Task: estimate the r²SCAN result for FeCu3Al4 (P4/mmm).
Answer: intraband plasma frequency 4.73 eV, r.m.s. Fermi speed 7.55 ×10⁵ m/s, bulk resistivity × electron mean free path 18.5 ×10⁻¹⁶ Ω m², lowest Drude plasma frequency 2.41 eV, maximum Drude plasma frequency 5.53 eV and product of bulk resistivity and mean free path (ρ_0λ) along the optimal axis 14.0 ×10⁻¹⁶ Ω m²

Q: What does r²SCAN give for Nb4AuC2Se (P-6m2)?
A: The intraband plasma frequency is 3.44 eV, the r.m.s. Fermi speed is 3.72 ×10⁵ m/s, the bulk resistivity × electron mean free path is 18.0 ×10⁻¹⁶ Ω m², the lowest Drude plasma frequency is 2.44 eV, the maximum Drude plasma frequency is 3.85 eV and the product of bulk resistivity and mean free path (ρ_0λ) along the optimal axis is 14.4 ×10⁻¹⁶ Ω m².

Q: What does r²SCAN give for TaCoAu (Cmcm)?
A: The intraband plasma frequency is 2.80 eV, the r.m.s. Fermi speed is 3.58 ×10⁵ m/s, the bulk resistivity × electron mean free path is 23.8 ×10⁻¹⁶ Ω m², the lowest Drude plasma frequency is 1.94 eV, the maximum Drude plasma frequency is 3.21 eV and the product of bulk resistivity and mean free path (ρ_0λ) along the optimal axis is 17.9 ×10⁻¹⁶ Ω m².

Task: estimate the r²SCAN result for Mg2Ag3Al (Cmmm).
Answer: intraband plasma frequency 6.93 eV, r.m.s. Fermi speed 11.9 ×10⁵ m/s, bulk resistivity × electron mean free path 12.6 ×10⁻¹⁶ Ω m², lowest Drude plasma frequency 6.52 eV, maximum Drude plasma frequency 7.43 eV and product of bulk resistivity and mean free path (ρ_0λ) along the optimal axis 11.0 ×10⁻¹⁶ Ω m²

Task: estimate the r²SCAN result for Sc4Co2Pd (R-3m).
Answer: intraband plasma frequency 3.09 eV, r.m.s. Fermi speed 3.68 ×10⁵ m/s, bulk resistivity × electron mean free path 19.6 ×10⁻¹⁶ Ω m², lowest Drude plasma frequency 2.98 eV, maximum Drude plasma frequency 3.28 eV and product of bulk resistivity and mean free path (ρ_0λ) along the optimal axis 16.6 ×10⁻¹⁶ Ω m²

Q: What does r²SCAN give for Sr8Mn3N8 (C2/m)?
A: The intraband plasma frequency is 0.97 eV, the r.m.s. Fermi speed is 1.72 ×10⁵ m/s, the bulk resistivity × electron mean free path is 95.5 ×10⁻¹⁶ Ω m², the lowest Drude plasma frequency is 0.16 eV, the maximum Drude plasma frequency is 1.66 eV and the product of bulk resistivity and mean free path (ρ_0λ) along the optimal axis is 33.5 ×10⁻¹⁶ Ω m².

Task: estimate the r²SCAN result for Ta2RuB2 (P4/mnc).
Answer: intraband plasma frequency 3.16 eV, r.m.s. Fermi speed 3.27 ×10⁵ m/s, bulk resistivity × electron mean free path 17.4 ×10⁻¹⁶ Ω m², lowest Drude plasma frequency 3.00 eV, maximum Drude plasma frequency 3.46 eV and product of bulk resistivity and mean free path (ρ_0λ) along the optimal axis 14.3 ×10⁻¹⁶ Ω m²

Q: What does r²SCAN give for YCuGa2Al (I-4m2)?
A: The intraband plasma frequency is 4.38 eV, the r.m.s. Fermi speed is 8.37 ×10⁵ m/s, the bulk resistivity × electron mean free path is 22.7 ×10⁻¹⁶ Ω m², the lowest Drude plasma frequency is 3.25 eV, the maximum Drude plasma frequency is 4.84 eV and the product of bulk resistivity and mean free path (ρ_0λ) along the optimal axis is 19.5 ×10⁻¹⁶ Ω m².

Q: What does r²SCAN give for CaScInGa (P4mm)?
A: The intraband plasma frequency is 4.54 eV, the r.m.s. Fermi speed is 6.16 ×10⁵ m/s, the bulk resistivity × electron mean free path is 15.7 ×10⁻¹⁶ Ω m², the lowest Drude plasma frequency is 4.43 eV, the maximum Drude plasma frequency is 4.76 eV and the product of bulk resistivity and mean free path (ρ_0λ) along the optimal axis is 13.2 ×10⁻¹⁶ Ω m².

Q: What does r²SCAN give for Sc4Ru2PtIn (R-3m)?
A: The intraband plasma frequency is 3.58 eV, the r.m.s. Fermi speed is 5.48 ×10⁵ m/s, the bulk resistivity × electron mean free path is 22.2 ×10⁻¹⁶ Ω m², the lowest Drude plasma frequency is 3.38 eV, the maximum Drude plasma frequency is 3.67 eV and the product of bulk resistivity and mean free path (ρ_0λ) along the optimal axis is 21.2 ×10⁻¹⁶ Ω m².

Q: What does r²SCAN give for Y2Ir4ZnGa3 (P-4m2)?
A: The intraband plasma frequency is 3.75 eV, the r.m.s. Fermi speed is 4.91 ×10⁵ m/s, the bulk resistivity × electron mean free path is 17.7 ×10⁻¹⁶ Ω m², the lowest Drude plasma frequency is 3.01 eV, the maximum Drude plasma frequency is 4.06 eV and the product of bulk resistivity and mean free path (ρ_0λ) along the optimal axis is 15.2 ×10⁻¹⁶ Ω m².

Task: estimate the r²SCAN result for GaHfTe (P4/nmm).
Answer: intraband plasma frequency 4.63 eV, r.m.s. Fermi speed 6.57 ×10⁵ m/s, bulk resistivity × electron mean free path 16.7 ×10⁻¹⁶ Ω m², lowest Drude plasma frequency 2.71 eV, maximum Drude plasma frequency 5.34 eV and product of bulk resistivity and mean free path (ρ_0λ) along the optimal axis 13.1 ×10⁻¹⁶ Ω m²